Calculated properties

We ran r²SCAN on HoRhSi<sub>3</sub> (I4mm, no. 107) and found that its E<sub>form</sub> is -0.79 eV/atom. We ran r²SCAN on UCu<sub>2</sub>Si<sub>2</sub> (I4/mmm, no. 139) and found that its E<sub>form</sub> is -0.43 eV/atom. We ran r²SCAN on LaRu<sub>3</sub>C (Pm-3m, no. 221) and found that its E<sub>form</sub> is -0.04 eV/atom. When RhIr<sub>2</sub>Te<sub>4</sub>Se<sub>2</sub> (C2/m, no. 12) is calculated with GGA-PBEsol, the E<sub>form</sub> is -0.32 eV/atom. We ran r2SCAN+rVV10 on HgIn<sub>2</sub>S<sub>4</sub> (P2<sub>1</sub>/m, no. 11) and found that its E<sub>form</sub> is -0.60 eV/atom. When HfTi (P-6m2, no. 187) is calculated with r2SCAN+rVV10, the E<sub>form</sub> is 0.06 eV/atom. We ran r²SCAN on AcGaGe (Imma, no. 74) and found that its E<sub>form</sub> is -0.78 eV/atom. We ran r²SCAN on SrNiF<sub>6</sub> (R-3m, no. 166) and found that its E<sub>form</sub> is -2.74 eV/atom. When NbCoAs (Pnma, no. 62) is calculated with r²SCAN, the E<sub>form</sub> is -0.50 eV/atom. We ran r2SCAN+rVV10 on Nd<sub>2</sub>TeS<sub>2</sub> (P-3m1, no. 164) and found that its E<sub>form</sub> is -2.19 eV/atom. We ran r²SCAN on LuZrF7 (P-421m) and found that its E<sub>form</sub> is -4.15 eV/atom. We ran r2SCAN+rVV10 on PdRb2I4 (P4/mmm) and found that its E<sub>form</sub> is -1.07 eV/atom. We ran r2SCAN+rVV10 on CuReO4 (I-4) and found that its E<sub>form</sub> is -1.38 eV/atom. When Pt2SnSb (P-6m2) is calculated with r²SCAN, the E<sub>form</sub> is -0.53 eV/atom. We ran r2SCAN+rVV10 on KBeP (P4/nmm, no. 129) and found that its E<sub>form</sub> is -0.51 eV/atom. We ran r2SCAN+rVV10 on La<sub>2</sub>Pd<sub>2</sub>Cd (P4/mbm, no. 127) and found that its E<sub>form</sub> is -0.78 eV/atom.